Calculated properties

[ωB97M-V//r2SCAN+rVV10] bulk GaF3 (R-3c), etch reaction GaF3(s) + 3 iPrOH(g) → Ga(OiPr)3(g) + 3 HF(g) (remark: only r2SCAN+rVV10 has a lab check's verdict): ΔE_rxn per atom removed (overall reaction) = 3.40 eV
[r2SCAN+rVV10] crystalline CuCl (F-43m), etch reaction CuCl(s) + 2 NMe3(g) → CuCl(NMe3)2(g): ΔE_rxn per atom removed (overall reaction) = 0.08 eV
[RPBE//r2SCAN+rVV10] non-crystalline HfOF2, reaction Hf* + 4 F* + CO(g) → Hf vacancy + HfF4(CO)(g) at a top Hf atom (originally bonded to 6 F), lateral cell area of 1.39 nm² (remark: not checked against measurements; one site of one small amorphous model): ΔE_rxn per atom removed (overall reaction) = 0.65 eV
[rev-vdW-DF2//r2SCAN+rVV10] LaCl3(10-10), reaction La* + 3 Cl* + H2O(g) → La vacancy + LaCl2(OH)(g) + HCl(g) at a top La atom (originally bonded to 8 Cl), 1.96 nm² cell (remark: r2SCAN+rVV10 missed its lab check on which materials etch): ΔE_rxn per atom removed (overall reaction) = 4.97 eV
[r2SCAN+rVV10] fluorinated m-HfO2(-111) with 18.3 F/nm², reaction Hf* + 4 F* + CO(g) → Hf vacancy + HfF4(CO)(g) at a top Hf atom (originally bonded to 6 F; already out on the surface, 6.3 Å from its lattice site), restructured surface, 1.31 nm² supercell (remark: not checked against measurements; the surface has many rebuilt forms, and lower ones may exist; the surface is metastable, as it has a lower form): ΔE_rxn per atom removed (overall reaction) = 2.23 eV
[rev-vdW-DF2//r2SCAN+rVV10] α-AlF3(01-12) at its sixfold site, reaction Al* + 3 F* + 2 Hacnac(g) → Al vacancy + AlF(acnac)2(g) + 2 HF(g) (acnac = 4-iminopent-2-en-2-olate) at a top Al atom (originally bonded to 6 F), 1.92 nm² cell (remark: r2SCAN+rVV10 missed its lab check on which materials etch): ΔE_rxn per atom removed (overall reaction) = 4.12 eV
[r2SCAN+rVV10] fivefold-coordinated site on CrF3(01-12), reaction Cr* + 3 F* + 3 SiCl4(g) → Cr vacancy + CrCl3(g) + 3 SiFCl3(g) at a top Cr atom (originally bonded to 5 F), lateral cell area of 1.27 nm² (remark: this method missed its lab check on which materials etch; includes a rearrangement of the surface): ΔE_rxn per atom removed (overall reaction) = 4.29 eV
[ωB97M-V//r2SCAN+rVV10] bulk MgF2 (P42/mnm), etch reaction MgF2(s) + 2 THF(g) → MgF2(THF)2(g) (remark: only r2SCAN+rVV10 has a lab check's verdict): ΔE_rxn per atom removed (overall reaction) = 1.81 eV
[RPBE//r2SCAN+rVV10] SnF4(001), reaction Sn* + 4 F* + 2 SiBr4(g) → Sn vacancy + SnF2Br2(g) + 2 SiFBr3(g) at a top Sn atom (originally bonded to 6 F), 1.65 nm² cell (remark: r2SCAN+rVV10 missed its lab check on which materials etch): ΔE_rxn per atom removed (overall reaction) = -0.57 eV
[rev-vdW-DF2//r2SCAN+rVV10] δ-ZnCl2(100), reaction Zn* + 2 Cl* + H2O(g) → Zn vacancy + ZnCl(OH)(g) + HCl(g) at a top Zn atom (originally bonded to 4 Cl), 1.82 nm² cell (remark: r2SCAN+rVV10 missed its lab check on which materials etch): ΔE_rxn per atom removed (overall reaction) = 3.11 eV
[r2SCAN+rVV10] bare bixbyite Y2O3(111), reaction Y* + 3 CH3COOH(g) → Y vacancy holding 3 H + Y(CH3COO)3(g) at a top Y atom (originally bonded to 5 O), 1.94 nm² cell (remark: this method missed its lab check on which materials etch): ΔE_rxn per atom removed (overall reaction) = -1.03 eV
[r2SCAN+rVV10] crystalline ScF3 (Pm-3m), etch reaction ScF3(s) + Hdmae(g) → ScF2(dmae)(g) + HF(g) (dmae = 2-dimethylaminoethoxide): ΔE_rxn per atom removed (overall reaction) = 3.26 eV